Computed values

An O atom (bonded to 4 In; 3.45 Å from the defect) at an O vacancy holding one H (charge -1; as H on metal; the missing O was bonded to 3 In; nearest metals In at 1.5 Å, In at 2.1 Å, In at 2.4 Å, Zn at 2.4 Å and In at 3.6 Å) in amorphous oxide of In and Zn in the atomic ratio 2:1 was studied in LAK on r2SCAN geometries (remark: such values missed their lab check; a learned potential made the glass; it may ionize in a larger cell; metals trap two of the electrons, and in HSE06 such forms are almost never as stable as charge +1; includes a lasting rearrangement of the glass), where its quadrupole coupling C_Q of ¹⁷O equals -1.59 MHz. An O atom (bonded to 2 In and 1 Ga at 1.84 to 2.20 Å) (the higher in coupling of 2 such) in amorphous oxide of In and Ga in the atomic ratio 1:1 (undefected host, quenched structure no. 2) was studied in HSE06 on r2SCAN geometries (remark: such values missed their lab check; a learned potential made the glass), where its quadrupole coupling C_Q of ¹⁷O equals 6.75 MHz. Within r²SCAN, an O atom (bonded to 3 Ga; 3.94 Å from the defect) at interstitial H (charge +1; as a hydroxyl; nearest metals Ga at 2.4 Å, Ga at 2.6 Å, Zn at 2.7 Å, Zn at 2.9 Å and In at 3.2 Å) in amorphous InGaZnO4 of low density (4.75 g/cm³) (remark: such values missed their lab check; a learned potential made the glass) is found to have a quadrupole coupling C_Q of ¹⁷O of 5.48 MHz and a field-gradient asymmetry η of 0.54. Within HSE06 on r2SCAN geometries, an O atom (bonded to 1 In and 3 Zn; 3.96 Å from the defect) at interstitial H (charge -1; as H on metal; nearest metals Zn at 1.6 Å, Zn at 1.9 Å, In at 2.7 Å, Zn at 2.9 Å and Zn at 2.9 Å) in amorphous oxide of In and Zn in the atomic ratio 1:3 (remark: such values missed their lab check; a learned potential made the glass; usually not the lowest form at this charge; includes a lasting rearrangement of the glass) is found to have a quadrupole coupling C_Q of ¹⁷O of -0.85 MHz. Within r2SCAN with semicore states, an O atom (bonded to 4 In at 2.10 to 2.30 Å) in amorphous oxide of In and Ga in the atomic ratio 3:1 (undefected host, quenched structure no. 4) (remark: such values missed their lab check; a learned potential made the glass) is found to have a quadrupole coupling C_Q of ¹⁷O of -1.88 MHz. An O atom (of a hydroxyl; neighbours Ga at 1.99 Å (which has 5 O), In at 2.23 Å (6 O); H at 0.992 Å; 0.99 Å from the defect) at interstitial H (charge -1; as a hydroxyl; nearest metals Ga at 2.5 Å, In at 2.6 Å, In at 2.7 Å, Ga at 2.8 Å and In at 3.1 Å) in amorphous In-Ga-Zn oxide (In:Ga:Zn = 4:1:1) was studied in HSE06 on r2SCAN geometries (remark: such values missed their lab check; a learned potential made the glass; metals trap two of the electrons, and in HSE06 such forms are almost never as stable as charge +1; includes a lasting rearrangement of the glass), where its quadrupole coupling C_Q of ¹⁷O equals -5.04 MHz and its field-gradient asymmetry η equals 0.55. Within r²SCAN, an O atom (neighbours Zn at 1.98 Å (which has 4 O), In at 2.07 Å (4 O), Zn at 2.09 Å (4 O), Zn at 2.13 Å (4 O); 2.54 Å from the defect) at an O vacancy (charge +2; the missing O was bonded to 2 In and 2 Zn; nearest metals In at 2.5 Å, Zn at 2.6 Å, Zn at 2.6 Å, Zn at 2.6 Å and In at 2.7 Å) in a-In–Ga–Zn–O with cation ratio In:Ga:Zn = 5:1:6 (remark: such values missed their lab check; a learned potential made the glass) is found to have a quadrupole coupling C_Q of ¹⁷O of -3.55 MHz and a field-gradient asymmetry η of 0.54. Within r²SCAN, an O atom (bonded to 2 In and 1 Zn; to 2 In and 2 Zn without the defect; 3.47 Å from the defect) at interstitial H (charge -1; as a hydroxyl; nearest metals Ga at 2.4 Å, Zn at 2.5 Å, Zn at 2.5 Å, Zn at 2.7 Å and Ga at 2.7 Å) in a-In–Ga–Zn–O with cation ratio In:Ga:Zn = 1:3:2 (remark: such values missed their lab check; a learned potential made the glass; metals trap two of the electrons, and in HSE06 such forms are almost never as stable as charge +1; includes a lasting rearrangement of the glass) is found to have a quadrupole coupling C_Q of ¹⁷O of 4.04 MHz and a field-gradient asymmetry η of 0.38. Within r²SCAN, an O atom (bonded to 4 Zn; 3.65 Å from the defect) at an O vacancy holding one H (charge -1; as H on metal; the missing O was bonded to 1 Ga and 3 Zn; nearest metals Ga at 1.8 Å, Zn at 1.9 Å, Zn at 2.2 Å, Zn at 2.6 Å and Zn at 3.3 Å) in a-In–Ga–Zn–O with cation ratio In:Ga:Zn = 1:3:6 (remark: such values missed their lab check; a learned potential made the glass; metals trap two of the electrons, and in HSE06 such forms are almost never as stable as charge +1) is found to have a quadrupole coupling C_Q of ¹⁷O of 2.44 MHz and a field-gradient asymmetry η of 0.77. Within LAK on r2SCAN geometries, an O atom (bonded to 2 In and 1 Zn; 2.84 Å from the defect) at an O vacancy (charge 0; the missing O was bonded to 3 In and 1 Ga; nearest metals Ga at 1.8 Å, In at 2.0 Å, In at 2.4 Å, In at 2.5 Å and Ga at 3.5 Å) in a-In–Ga–Zn–O with cation ratio In:Ga:Zn = 2:1:2 (remark: such values missed their lab check; a learned potential made the glass) is found to have a quadrupole coupling C_Q of ¹⁷O of 5.46 MHz. Within LAK on r2SCAN geometries, an O atom (neighbours Ga at 1.90 Å (which has 3 O), Ga at 1.93 Å (5 O), In at 2.32 Å (3 O), In at 2.33 Å (5 O); 2.24 Å from the defect) at an O vacancy holding one H (charge -1; as H on metal; the missing O was bonded to 2 In and 1 Ga; nearest metals Ga at 1.8 Å, In at 2.2 Å, In at 2.2 Å, Ga at 3.4 Å and In at 3.5 Å) in a-In–Ga–Zn–O with cation ratio In:Ga:Zn = 2:3:1 (remark: such values missed their lab check; a learned potential made the glass; it may ionize in a larger cell; metals trap two of the electrons, and in HSE06 such forms are almost never as stable as charge +1; includes a lasting rearrangement of the glass) is found to have a quadrupole coupling C_Q of ¹⁷O of 2.92 MHz and a field-gradient asymmetry η of 0.10. Within r²SCAN, an O atom (bonded to 2 Ga and 1 Zn; 2.96 Å from the defect) at an O vacancy (charge +2; the missing O was bonded to 3 Ga; nearest metals Ga at 2.2 Å, Ga at 2.2 Å, Ga at 2.8 Å, Ga at 3.3 Å and Zn at 3.4 Å) in amorphous oxide of Ga and Zn in the atomic ratio 2:1 (remark: such values missed their lab check; a learned potential made the glass; includes a lasting rearrangement of the glass; the sign means little, as η is near 1) is found to have a quadrupole coupling C_Q of ¹⁷O of 4.33 MHz and a field-gradient asymmetry η of 0.97.